Task: estimate the r2SCAN+rVV10//rev-vdW-DF2 result for the reaction CH3CH2I(g) → C(s) + CH4(g) + HI(g) (remark: not checked against measurements).
Answer: reaction energy without zero-point or thermal corrections -0.23 eV, thermodynamic driving force as ΔG of reaction at 200 °C, each gas at 1 bar -0.91 eV, thermodynamic driving force as ΔG of reaction at 300 °C, each gas at 1 bar -1.02 eV and thermodynamic driving force as ΔG of reaction at 400 °C, each gas at 1 bar -1.12 eV

Q: What does PBE0-D3(BJ) give for gaseous GaCp?
A: The molecular dipole moment is 0.20 D, the highest occupied molecular orbital (HOMO) energy is -6.94 eV, the calculated H-L gap is 6.67 eV, the E_ZPVE is 218.8 kJ mol⁻¹, the entropy at 298 K and standard pressure is 303 J/(mol K) and the harmonic wavenumber of the most intense infrared absorption is 812 cm⁻¹.

Q: What does HSE06 on r2SCAN geometries give for an O atom (bonded to 1 Ga and 2 Zn; 3.45 Å from the defect) at an O vacancy (charge 0; the missing O was bonded to 2 In and 1 Ga; nearest metals Ga at 1.2 Å, In at 1.8 Å, In at 2.6 Å, Ga at 3.3 Å and Zn at 3.6 Å) in amorphous InGaZnO4 of low density (5.53 g/cm³) (remark: such values missed their lab check; a learned potential made the glass)?
A: The ¹⁷O quadrupolar coupling constant C_Q is 5.27 MHz.

Task: estimate the transition-state theory on r2SCAN+rVV10 result for the reaction [C6H5N]H* + TaCl5 → [C6H5N]TaCl4* + HCl at a full inhibitor layer of aniline (bound by aniline → C6H6N* + ½ H2; 2.6 per nm²) on bare Mo(110) (1.54 nm² cell, gas at 10 Pa) (remark: not checked against measurements; with estimated vibrations).
Answer: log10 k in s⁻¹ for the product desorption step at 400 °C 12.3 and decadic logarithm of the reaction probability per incident molecule at 400 °C -6.7